formula; space group; case; functional; remark; result
Nb2N; P-31m; Ir on N's site, the lowest of the inequivalent sites, rich limits set by the pure elements or spontaneous vacancies, ignoring other compounds; PBEsol on r²SCAN geometries; not checked against measurements; "defect formation energy of dissolved Ir, Nb-rich chemical potentials, bulk Ir reference 3.84 eV; defect formation energy of dissolved Ir, N-rich chemical potentials, bulk Ir reference 7.05 eV"
C-substituted cubic BN (F-43m) ([C] = 1.3×10²¹ cm⁻³, 1.56% of B sites); -; periodic array of neutral dopants, at the undoped r2SCAN lattice, site symmetry 3m, no spin-orbit coupling; HSE06 on r²SCAN geometries; not checked against measurements; electron–dopant coupling strength (RMS matrix element × cell volume, Δk = 1.74 Å⁻¹, 0.00 eV from the CB edge) 67 eV Å³
hydroxylated β-Ga2O3(010), with 5.8 terminal OH and 5.8 bridging OH per nm²; -; "C atom (in C11H25HfN3; bonded to 3 H and N; C-N 1.45 Å; one of 5 alike) of reacted HfCp(NMe2)3 (turned into C11H25HfN3 (with H2 from the slab, on O)), coverage 0.73 per nm²"; r²SCAN ΔSCF on r²SCAN+rVV10 geometries; "not checked against measurements; other products may be lower"; "XPS C 1s chemical shift referenced to C bonded to 3 H and one N in gaseous tris(dimethylamido)cyclopentadienylhafnium 0.20 eV; initial-state shift ΔE_init(C 1s) relative to C bonded to 3 H and N in a free CpHf(NMe2)3 molecule 1.03 eV; ΔBE_final(C 1s) (screening term, vs C bonded to 3 H and N in gas-phase HfCp(NMe2)3) -0.83 eV"
amorphous HfO2 with 6.7 F per nm²; -; "surface F atom (bonded to Hf; accepting an H bond from O; 0.7 Å below the adsorbate-free surface's top heavy atom; one of 2 alike) beside intact adsorbed HCOOH, coverage 0.84 per nm²"; r²SCAN ΔSCF on r²SCAN+rVV10 geometries; "its lab check passed, but had no case like this; one small patch, and a learned potential made the glass; the surface is metastable, as it has a lower form; at best metastable, as a reacted form is lower; a bond of the surface opens"; F 1s core ionization energy (relative to the vacuum level of the surface with no adsorbate, calibrated using one experimental peak) 690.41 eV
periclase (magnesium oxide); -; Sc_Mg–Ga_Mg center, charge 0; DFT-r2SCAN; -; average Bader charge of 2 Mg atoms 3.5 Å from the defect center 1.66 e
gaseous SiF3(NEt2); -; name: (diethylamino)trifluorosilane; binary-encounter-Bethe (BEB) theory on G0W0 levels//ωB97X-D3(BJ); not checked against measurements; "electron-impact TICS at 70 eV 18.3 Å²; electron-impact TICS at 100 eV 18.6 Å²; electron-impact TICS at 200 eV 15.6 Å²; electron-impact TICS at 500 eV 9.55 Å²; electron-impact TICS at 1000 eV 5.90 Å²"
uncovered (111) face of iridium; -; band of the C-C stretch of CH3 bonded to C (2 modes per cell) at the reacting site before the step ZnEt* → Zn* + Et* (earlier: ZnEt2 dissociates at its bond to Et), 1.0 nm² cell; r²SCAN+rVV10; noisy force constants; Cartesian IFC between the bonded atoms in the bond direction 18.5 eV/Å²
chlorine-passivated Si(100)-2×1 surface with one chlorine atom on each dimer atom; -; "etch step (*Ge)(*Si)SiCl2 + Cl(g) → (*Ge)SiCl3 + *Si• (Cl• breaking the Si-Si back bond; once the site has reacted with 1 Cl2; Ge in place of one of the site's Si neighbours), 1.18 nm² cell"; RPBE//r²SCAN+rVV10; "not checked against measurements; includes the strain of a crowded layer; without the halogen atom's spin-orbit coupling"; ΔE_r for the best of the sites examined (separated reactants to product) -1.82 eV
amorphous In-Ga-Zn oxide (In:Ga:Zn = 3:2:1); -; "Ga atom (bonded to 4 O; 3.51 Å from the defect) at interstitial H (charge +1; as a hydroxyl; nearest metals Zn at 2.4 Å, In at 2.6 Å, Zn at 2.8 Å, Ga at 3.2 Å and Ga at 3.4 Å)"; LAK on r²SCAN geometries; "such values missed their lab check; a learned potential made the glass"; NQCC C_Q for Ga-71 23.0 MHz
W interstitial in hydrogenated amorphous silicon carbonitride (a-SiCN:H, 39 at.% H); -; mean over cells' lowest sites; DD-PBE0 on r²SCAN geometries; "not checked against measurements; the glass is a bond-switching model; this method may prefer other sites"; (3+/2+) CTL above the VBM 0.52 eV
platinum dialuminide; Fm3̄m; point defect Sc_Pt; PBEsol on r²SCAN geometries; not checked against measurements; solution energy of Sc relative to bulk Sc and bulk Pt 4.00 eV
zinc blende gallium arsenide; -; point defect Oᵢ, charge -2, Td symmetry, atom: the defect's O, with 4 Ga as neighbours; DFT-r2SCAN; -; "maximum eigenvalue of the atom's 3×3 on-site Hessian block (all other atoms frozen) 8.45 eV/Å²; on-site force constant along the intermediate principal axis (all other atoms fixed) 8.40 eV/Å²; self-force constant along the softest principal axis with the rest of the lattice frozen 8.38 eV/Å²"